Calculated properties

[r2SCAN+rVV10] Au2CdSiSe2S2 (space group C2, #5): total magnetic moment per atom = 0.0 μB per atom
[r2SCAN0] Sn8RhGe7F48 (space group Fmmm, #69) (remark: the magnetic order is undecided): total magnetic moment per atom = 0.0 μB per atom
[rev-vdW-DF2] r-BS (space group R-3m): total magnetic moment per atom = 0.0 μB per atom
[r²SCAN] Mo3Sc2Ge4 (space group Pnma, #62): total magnetic moment per atom = 0.0 μB per atom
[r²SCAN] ZnNi4La2Sb3 (space group P-4m2, #115): total magnetic moment per atom = 0.0 μB per atom
[r2SCAN+rVV10] P2S3 (space group P21/c, #14): total magnetic moment per atom = 0.0 μB per atom
[r²SCAN] YCoO3 (space group Pnma): total magnetic moment per atom = 0.0 μB per atom
[r2SCAN+rVV10] ZrLaTlO4 (space group P4/nmm, #129): total magnetic moment per atom = 0.0 μB per atom
[r2SCAN+rVV10] monazite-type BiPO4 (space group P21/c): total magnetic moment per atom = 0.0 μB per atom
[r²SCAN] MgPd5Se (space group P4/mmm): total magnetic moment per atom = 0.0 μB per atom
[r²SCAN] PbZr2C (space group P63/mmc, #194): total magnetic moment per atom = 0.0 μB per atom
[r²SCAN] SnZn10Rh18B8 (space group P4/mbm, #127): total magnetic moment per atom = 0.0 μB per atom
[revTPSS] Y5Ge4 (space group Pnma, #62): total magnetic moment per atom = 0.0 μB per atom
[r²SCAN] Au4Pd4Ta (space group I4/mmm, #139): total magnetic moment per atom = 0.0 μB per atom
[HSE] VFeSbO6 (space group P42nm, #102): total magnetic moment per atom = 0.0 μB per atom
[r²SCAN] ScBiTe3 (space group R3m, #160): total magnetic moment per atom = 0.0 μB per atom
[r²SCAN] Ga2GeO5 (space group Pnma, #62): total magnetic moment per atom = 0.0 μB per atom
[rev-vdW-DF2] Nb3Te2 (space group I4/mmm, #139): total magnetic moment per atom = 0.0 μB per atom
[r²SCAN] Ir3Sr2O8 (space group R-3m, #166): total magnetic moment per atom = 0.1 μB per atom
[r²SCAN] Pd2K2Sb (space group P4/nmm, #129): total magnetic moment per atom = 0.0 μB per atom
[LDA] ScAgSr2O4 (space group P4/mmm, #123): total magnetic moment per atom = 0.0 μB per atom
[r²SCAN] V4TaHf (space group P4/mmm, #123): total magnetic moment per atom = 0.0 μB per atom
[r2SCAN+rVV10] β-PtO2 (space group Pnnm): total magnetic moment per atom = 0.0 μB per atom
[r²SCAN] Ga2Sc5Sb2 (space group Cmce, #64) (remark: the magnetic order is undecided): total magnetic moment per atom = 0.1 μB per atom
[r2SCAN+rVV10] CuCsTeS3 (space group P213, #198): total magnetic moment per atom = 0.0 μB per atom
[r²SCAN] CuErGe (space group P63mc, #186) (remark: 4f moments left out): total magnetic moment per atom = 0.0 μB per atom
[r2SCAN+rVV10] Sr2Ga2O5 (space group Ima2): total magnetic moment per atom = 0.0 μB per atom
[r²SCAN] A-site-ordered perovskite V4Mn3CaO12: total magnetic moment per atom = 0.9 μB per atom
[HSE06+D3] Cu2SrGeS4 (space group I-42m, #121): total magnetic moment per atom = 0.0 μB per atom
[r²SCAN] Co2Zr6N (space group P21/c, #14): total magnetic moment per atom = 0.0 μB per atom
[r2SCAN+rVV10] Mn5Ni8Sn3 (space group R-3m): total magnetic moment per atom = 1.4 μB per atom
[r²SCAN] Al4CoPr (space group Pmma, #51) (remark: 4f moments left out): total magnetic moment per atom = 0.0 μB per atom